First-principles data

When electrons in BaMg(CO3)2 (R-3m) is calculated with r2SCAN with spin–orbit coupling, the highest power factor over relaxation time (300 K) is 6.4 ×10¹⁰ W/(m K² s), the highest power factor over relaxation time (600 K) is 20 ×10¹⁰ W/(m K² s) and the highest power factor over relaxation time (900 K) is 36 ×10¹⁰ W/(m K² s).
When GeO4Sn (I41md) is calculated with r²SCAN, the switching barrier upper bound is 288 meV/atom, the polar well depth upper bound is 103 meV/atom, the ideal switching field upper bound is 109 MV/cm and the non-polar reference's energy above the crystal is 103 meV/atom.
We ran r2SCAN and r2SCAN+rVV10 on In2Te5 (I4/m) and found that its static dielectric constant is 21.
When MnO5Ti2 (C2/c) (temperature: 600 K) is calculated with r2SCAN+U, the median free path (heat carriers) is 11 nm, the median speed (heat carriers) is 3.7 km/s and the median lifetime (heat carriers) is 2.4 ps.
We ran r2SCAN+rVV10 on Mo3Se6Te2W (P3m1) (temperature: 300 K) and found that its cubic forces at classical thermal displacements percent of harmonic is 12, its four phonon percent of heat carrying phonons scattering is 2 and its tunnelling percent of conductivity is 0.00.
We ran r²SCAN on olivine-type magnesium thioaluminate and found that its strongest Raman line is 372 cm-1, its strongest Raman line percent of area is 38, its strongest Raman line efficiency is 170 ×10⁻⁹ per cm per sr, its total Raman efficiency is 440 ×10⁻⁹ per cm per sr and its mean electronic permittivity is 4.96.
We ran r²SCAN on MgP (P42/mnm) and found that its mean longitudinal polar phonon is 44 meV.
When electrons in BiSeI (Pnma) is calculated with r2SCAN with spin–orbit coupling (remark: The undoped crystal's own electrons and holes change the coefficient by 10 μV/K or more up to 10¹⁸ per cm³ at 900 K, and the second set's often at heavier doping and lower temperature too. Those values hang on the gap, and on giving electrons and holes the same relaxation time. r2SCAN usually makes a gap too narrow. HSE06 gives these bands a gap of 1.39 eV), the highest power factor over relaxation time (300 K) is 12 ×10¹⁰ W/(m K² s), the highest power factor over relaxation time (600 K) is 19 ×10¹⁰ W/(m K² s) and the highest power factor over relaxation time (900 K) is 24 ×10¹⁰ W/(m K² s).